DFT results

amorphous gallium zinc oxide with an atomic Ga:Zn ratio of 1:1, O atom (bonded to 1 Ga and 2 Zn; 3.22 Å from the defect) at an O vacancy (charge +2; the missing O was bonded to 2 Ga and 1 Zn; nearest metals Zn at 1.5 Å, Ga at 2.1 Å, Ga at 2.9 Å, Zn at 3.1 Å and Ga at 3.3 Å) by HSE06 on r2SCAN geometries (remark: such values missed their lab check; a learned potential made the glass; includes a lasting rearrangement of the glass) -> nuclear quadrupole coupling constant C_Q of ¹⁷O 5.08 MHz